Computed values

When a (11-20)-oriented zinc silicon nitride surface in P3m1 (slab thickness = 4.6 Å) is calculated with PBEsol, the VBM depth below vacuum is 5.62 eV. We ran r2SCAN on a two-dimensional (2D) nanosheet of CdGeSe₃ in R3m (1L nanosheet) and found that its density of states N(E) averaged over approximately EF ± 0.2 eV is 0.498 states/eV per atom. When the (001) surface of B20 CoGe in P213 (4.6 Å film) is calculated with r2SCAN, the electron work function is 4.58 eV. We ran PET-OMat-S+D3(BJ) (machine-learned potential) on a neutral vacancy on the Se sublattice (V_Se) (site 1 of 2) in ordered In₀.₂₅Ga₀.₇₅Se₀.₅S₀.₅ in P3m1 (32-atom cell, μi = μi(pure element)) and found that its formation energy is 2.79 eV. When ordered Sn₀.₅Si₀.₅O₂ in Cmmm is calculated with PBE0, the calculated band gap is 4.85 eV. When a (11-20)-oriented magnesium germanium nitride surface in P3m1 (slab thickness = 9.6 Å) is calculated with PBE, the E_vac − E_CBM is 4.00 eV. We ran r2SCAN on a (10-10)-oriented wurtzite aluminum arsenide surface in P6₃mc (slab thickness = 3.5 Å) and found that its VBM depth below vacuum is 5.91 eV. When AlAs (F-43m) is measured, the ionisation energy is 6 eV. When GeBiSbTe₄ in R3m is calculated with rev-vdW-DF2, the calculated smallest direct gap is 0.366 eV. Experiment gives GeBiSbTe4 (trigonal, R-3m) a band gap of 0.2 eV. We ran LDA on a two-dimensional (2D) nanosheet of NbWO₄ in Cm (2-layer stack) and found that its electron work function is 7.51 eV. When substitutional Ag on the Au site (Ag_Au) in Mg₅Au in R32 (1 of 4 replaced) is calculated with r2SCAN (remark: doubtful: it includes the strain energy of another functional's geometry), the substitutional energy is 0.89 eV. We ran LDA on Sc substituting for Ti in 1T-TiSe2 in P-3m1 (under -3.6% of biaxial strain in the (0001) plane, 1 in 9) and found that its density of states N(E) averaged over approximately EF ± 0.4 eV is 0.349 states/eV per atom. When CaSnGeO₅ in C2/c is calculated with PBEsol, the mean bond length at the Ge site for 4-fold coordination is 1.767 Å.